Computed values

At the PBEsol level, P on Si's site near Si on Ti's site in TiSi₂ [Fddd, orthorhombic] (with a the shortest axis and c the longest) (remark: not checked against measurements) shows a formation energy relative to that of off-center P on Ti's site of -0.52 eV.